Calculated properties

Within r2SCAN molecular dynamics, the recoil ejection of Ti from the surface of initially bare TiN(100), then modified (added O: 8.4 per nm²) (kick along the outward normal to the Ti atom, which has 1 Ti-N and 4 Ti-O bonds to the surface and lies 0.25 Å below the highest atom, 0.71 nm² cell at 0 K, one trajectory after a recoil of 19.31 eV) is found to have a force pulling the Ti back (at 62.88 fs) of 1.99 eV/Å, a force pulling the Ti back (at 79.63 fs) of 0.84 eV/Å, a force pulling the Ti back (at 96.47 fs) of 0.74 eV/Å and a force pulling the Ti back (at 116.12 fs) of 0.42 eV/Å.